Simulation summary

ordered Sn0.25Ge0.25Si0.5O2 (Cmm2), biaxially strained by -3% in the (001) plane by rigid-ion Morse (force field) -> mean atomic volume 9 Å³ per atom
GaS, sheet by HSE06@PBE -> conduction band minimum below the vacuum level 3.5 eV
YInAlN3 (Imm2) by r2SCAN meta-GGA -> volumetric mass density 6.304 g/cm³, mean nearest-neighbour distance 2.177 Å, unit cell dimension a 3.189 Å, cell length b 4.693 Å, lattice constant c 9.600 Å, average nearest-neighbor distance at the 6-coordinate Y site 2.355 Å
ordered Ga0.5Al0.5P0.5As0.5 (P3m1), biaxially strained by -1% in the (0001) plane by HSE06@PBE -> computed electronic band gap 1.8 eV